{"compound": "a-In–Ga–Zn–O with cation ratio In:Ga:Zn = 1:3:2", "system": "O atom (neighbours Ga at 1.84 Å (which has 4 O), In at 2.10 Å (5 O), Zn at 2.13 Å (4 O); 2.56 Å from the defect) at interstitial H (charge 0; as H on metal; nearest metals Zn at 1.9 Å, Zn at 2.5 Å, Ga at 2.5 Å, Zn at 2.7 Å and Ga at 3.0 Å)", "method": "HSE06 on r²SCAN geometries", "remark": "a learned potential made the glass; the structure isn't a minimum in HSE06; this form is never the stable one in HSE06", "isotropic ¹⁷O hyperfine coupling [MHz]": -27.5, "principal ¹⁷O hyperfine value (smallest in size) [MHz]": -16.1, "principal ¹⁷O hyperfine value (middle in size) [MHz]": -16.2, "principal ¹⁷O hyperfine value (largest in size) [MHz]": -50.4}